Computed values

Within GGA-PBE, Hf2 O8 Sn1 Zr1 (R3m, rhombohedral) is found to have a mh* (harmonic average over directions) of 0.956 m_e. Within r²SCAN+rVV10, NaAgSe (P4/nmm) is found to have a mh* (harmonic average over directions) of 0.255 m_e, a modulus of rigidity (Hill average) of 20.13 GPa, a Young's modulus E in the Hill approximation of 52.26 GPa, a C11 of 76.85 GPa and a C12 of 20.87 GPa. Within LDA, Hg6 Pb2 S1 Se1 Te6 (R3m, rhombohedral) is found to have a mh* (harmonic average over directions) of 0.538 m_e. Lu2 N3 Y1 (Immm, orthorhombic) was studied in GGA-PBE (remark: doubtful: the gap is so narrow that the bands may be inverted), where its mh* (harmonic average over directions) equals 0.354 m_e. Within TPSS, Li1 Na1 S2 (P-6m2, hexagonal) is found to have a mh* (harmonic average over directions) of 1.480 m_e. Within GGA-PBEsol, silver metaphosphate (R3m, rhombohedral) is found to have a mh* (harmonic average over directions) of 3.323 m_e. C7 Si6 Ti1 (R3m, rhombohedral) (under uniaxial strain of +0.75% in the [0001] direction) was studied in GFN1-xTB (tight binding), where its mh* (harmonic average over directions) equals 1.256 m_e, its E_strained − E_unstrained equals 0.671 meV per atom and its uniaxial stress (+ tensile, − compressive) equals 2.532 GPa. Hf2 Li6 O7 (C2/c, monoclinic) ((001) biaxial strain, ε = -3%) was studied in GGA-PBE, where its mh* (harmonic average over directions) equals 1.201 m_e, its E_strained − E_unstrained equals 17.24 meV per atom and its average in-plane stress (tensile positive) equals -8.782 GPa. Ge4 Pb1 Se3 Te2 (R3m, rhombohedral) ((0001) biaxial strain, ε = -1.2%) was studied in GGA-PBEsol (remark: doubtful: the gap is so narrow that the bands may be inverted), where its mh* (harmonic average over directions) equals 0.158 m_e. Within rVV10, Ca1 H4 Rb2 (I4/mmm, tetragonal) ((110) biaxial strain, ε = -3%) is found to have a mh* (harmonic average over directions) of 1.296 m_e, an E_strained − E_unstrained of 5.719 meV per atom and an average in-plane stress (tensile positive) of -1.554 GPa. scheelite thorium germanate ((001) biaxial strain, ε = +1.5%) was studied in LDA (remark: doubtful), where its mh* (harmonic average over directions) equals 1.729 m_e. Ge2 Sc2 Se5 (P-3m1, trigonal) was studied in GGA-PBE, where its mh* (harmonic average over directions) equals 0.643 m_e. Within LAK, Al3 In1 N4 (Cm, monoclinic) (under uniaxial strain of +3% in the [010] direction) is found to have a mh* (harmonic average over directions) of 1.162 m_e. Within GGA-PBEsol, Ga3Al3P5As (P3m1) is found to have a mh* (harmonic average over directions) of 0.264 m_e. titanium dioxide (P42/nmc, tetragonal) (under an applied pressure of 4 GPa) was studied in GGA-PBE (remark: doubtful), where its mh* (harmonic average over directions) equals 1.159 m_e. In the lab, TiO2 (anatase, I41/amd) at ambient pressure shows a hole mass of 0.8 m_e (298 K). Ge3 N8 Si2 Sn1 (Pm, monoclinic) was studied in GGA-PBE (remark: doubtful), where its mh* (harmonic average over directions) equals 1.855 m_e.